First-principles data

Formula  Symmetry  Case  Functional  Remark  Result
TaNb$_{2}$Al  P4/mmm  $\mathrm{Zr_{Ta}}$, substitution level 1/8  r²SCAN+rVV10  -  near-Fermi-level density of states (DOS, window half-width ≈ 0.4 eV) 0.667 states/eV per atom
Ag$_{3}$F$_{8}$  P2$_{1}$/c  $\mathrm{Hg_{Ag}}$ (site 1 of 2), 8.33% Hg doping  r2SCAN meta-GGA  -  near-Fermi-level density of states (DOS, window half-width ≈ 0.4 eV) 0.223 states/eV per atom
PtPd$_{2}$In  P4/mmm  $\mathrm{Au_{Pd}}$, 12.5% Au doping  TM  -  near-Fermi-level density of states (DOS, window half-width ≈ 0.4 eV) 0.681 states/eV per atom
V2TaNbO8  Immm  -  r2SCAN meta-GGA  doubtful: the run may have ended in a false, metastable or unconverged electronic or spin state  near-Fermi-level density of states (DOS, window half-width ≈ 0.4 eV) 0.360 states/eV per atom; spin polarization near the Fermi level 95.23 %
La$_{3}$Ti$_{4}$O$_{12}$  Amm2  $\mathrm{H_{i}}^{0}$, 38-atom simulation cell  HSE06 hybrid DFT  -  near-Fermi-level density of states (DOS, window half-width ≈ 0.4 eV) 0.235 states/eV per atom
Ba4Mg3Ag  P4/mmm  In substituting for Mg (14-fold site), 1 in 12  DFT (PBEsol)  -  near-Fermi-level density of states (DOS, window half-width ≈ 0.4 eV) 0.924 states/eV per atom
ZrNbSe2Te2  P2/m  neutral Te vacancy, 24-atom cell  SOGGA  -  near-Fermi-level density of states (DOS, window half-width ≈ 0.4 eV) 0.545 states/eV per atom
Ti$_{17}$Sn  P6/mmm  short dopant–dopant distance  r2SCAN meta-GGA  -  near-Fermi-level density of states (DOS, window half-width ≈ 0.4 eV) 1.008 states/eV per atom; defect–defect interaction energy (negative if attractive) 0.682 eV